[r2SCAN meta-GGA] alpha-Al(100) surface, top layer Al, then Al: mean in-plane tensile surface stress = 0.8 N/m
[r²SCAN with HSE06 band edges] orthorhombic CaB4S7 (Pmn21), interstitial calcium, in the growth environment that most promotes this defect: formation energy ΔE_f with the Fermi level at the center of the bandgap = 4.91 eV
[r²SCAN+rVV10] La8Bi4SbTe3 (R-3m), (10-11) surface, ending in half a plane of La over Bi2SbTe: work function φ = 1.98 eV
[HSE06 hybrid DFT] alpha-Al2O3 (R-3c), yttrium replacing aluminum: donor level (0/+) above E_v = 0.41 eV, donor level (0/+) below E_c = 7.70 eV
[r²SCAN+rVV10] triclinic Tm2(C2O4)3·6H2O(112) surface (P-1), top layer 2 O, then H (remark: 4f levels left out): filled surface-state position with respect to the VB maximum = 0.20 eV, mean in-plane tensile surface stress = 0.6 N/m
[r2SCAN meta-GGA] SrPdF4 (I4/mcm), (100) surface, ending in 2 F over SrPd: surface energy γ = 0.50 J m-2
[r2SCAN meta-GGA] YScPt2Ga4 (Amm2), (001) surface, ending in Pt over 2 Ga: work function φ = 4.49 eV
[r2SCAN meta-GGA] orthorhombic Ir3Si4 (Pnma), dilute La solute (remark: it replaces Si): dissolution energy at saturation = 4.38 eV, solute-induced volume change = 19.3 Å³ per solute atom
[r2SCAN meta-GGA] cubic Y3LaO6(100) surface (Ia-3), top layer a half layer of O, then a half layer of Y, Y, 2 O, a half layer of O and 2 O: surface energy γ = 1.65 J m-2
[r²SCAN with HSE06 band edges] rhombohedral BaMg3C4O12 (R32), interstitial oxygen (remark: further charges may be stable): number of unpaired electrons in the 0 charge state = 0.00, number of unpaired electrons in the -1 charge state = 1, number of unpaired electrons in the -2 charge state = 0.00
[r²SCAN with HSE06 band edges] hexagonal AgSrP (P63/mmc), silicon replacing phosphorus, in the growth environment that most promotes this defect: E_f(q = 0, E_F = E_VBM) = 0.39 eV, E_f(q = -1, E_F = E_VBM) = 0.40 eV
[r²SCAN with HSE06 band edges] La2SiO4Se (Pbcm), interstitial H (remark: further charges may be stable): transition level (−/+) above E_v = 1.85 eV, transition level (−/+) below E_c = 1.90 eV
[PBE0] hexagonal La2O3 (P-3m1), interstitial hydrogen paired with interstitial hydrogen: pair binding energy for (H_i–H_i)[2+] from H_i[+] + H_i[+] (energy cost of separating the pair) = 0.18 eV, pair binding energy for (H_i–H_i)[0] from H_i[−] + H_i[+] (energy cost of separating the pair) = 0.52 eV, pair binding energy for (H_i–H_i)[2−] from H_i[−] + H_i[−] (energy cost of separating the pair) = -0.12 eV
[HSE06 hybrid DFT] Cu2In2Se3S (C2), (110) surface, ending in Cu over Se, from the bulk band edges: ionization potential = 5.58 eV
[r²SCAN+rVV10] rhombohedral Sb2TeSe2 (R3m), neutral tellurium vacancy, Te-rich limit: E_form = 1.51 eV
[r²SCAN+U] Li2FeBr4 (Cmmm), (110) surface, ending in half a plane of Li over 2 Br: on-site magnetic moment μ of the outermost Fe atoms = 3.65 μB